First-principles data

MoSiC2 [P3m1], (11-20) surface, 4.7 Å film; DFT (r2SCAN); specific surface energy 2.02 J m-2